A (001) film of CmAs (about 12 Å thick, with Sn for the outermost Cm) was studied in HSE06, where its electron work function equals 5.17 eV. Within r2SCAN, a Pd substitutional on Al in G-phase MnAl₁₂ (1 in 24) is found to have an a-axis lattice constant of 7.401 Å, an average distance from the dopant site to its 11 nearest neighbors of 2.740 Å and a change in average atomic volume of -0.741 %. An Ir substitutional on W in Ba3 O9 W2 (No. 167) (1 in 4) was studied in PBEsol (remark: doubtful: differences from other cells or methods may come from unequal k-meshes, smearings or other settings), where its largest on-site spin moment equals 1.118 Bohr magnetons. A neutral Al vacancy (site 2 of 4) in Sc3HfAl8 (Cm) (36-atom cell, from the pure elements) was studied in PBEsol, where its ΔE_f equals 2.11 eV. Within r2SCAN, Ni2 Pd1 Sn4(110) surface (No. 12) (11.6 Å film) is found to have a specific surface energy of 1.10 J/m2. Al3 Hf2 Ru1(101̄0) surface (No. 194) (4.5 Å film) was studied in PBEsol, where its DOS within ~0.2 eV of E_F equals 1.088 states/eV per atom. Within HSE06, Ga3 Rh4 Sn1 Sr2 (No. 115) is found to have a DOS within ~0.4 eV of E_F of 0.378 states/eV per atom. Within PET-OMat-S (machine-learned potential), Nb1 Sc1 Si1(100) surface (No. 129) (9.6 Å film) is found to have a specific surface energy of 1.86 J/m2. In2 N1 Ni6(111) surface (No. 225) (13.0 Å film) was studied in PBEsol, where its specific surface energy equals 1.42 J/m2. Within HSE06, a neutral F vacancy in Al1 Cs2 F6 Na1 (No. 225) (40-atom cell) is found to have a calculated largest E_g near the Fermi energy of 6.394 eV, a calculated E_LUMO − E_HOMO of 1.802 eV, a cell spin magnetic moment of 1 Bohr magnetons and a largest on-site spin moment of 0.055 Bohr magnetons. Within PBEsol, a Mn substitutional on Ru in Ge2 Mg1 Ru2 (No. 139) (1 in 10) is found to have a DOS within ~0.4 eV of E_F of 0.469 states/eV per atom, an electron spin polarization in an energy window around E_F of -17.51 %, a cell spin magnetic moment of 2.358 Bohr magnetons and a largest on-site spin moment of 2.648 Bohr magnetons. Mg2In2La2PtLi (P1) was studied in HSE06, where its DOS within ~0.4 eV of E_F equals 0.476 states/eV per atom. Within PBEsol, Se1 Te4 Zn5(010) surface (No. 8) (8.5 Å film) is found to have an ionization potential of 5.27 eV. Within GAM, K substituting for Na in Na2LiAu3 (P63/mmc) (1 in 12) is found to have a substitutional energy of 0.30 eV. An Au substitutional on Pt in Al5 Pt1 (No. 140) (1 in 4) was studied in PBEsol (remark: doubtful), where its DOS within ~0.4 eV of E_F equals 0.228 states/eV per atom. An Ag substitutional on Pd (site 1 of 4) in Pd7 Pt3 (No. 2) (1 in 21) was studied in r2SCAN, where its substitutional energy equals 0.02 eV.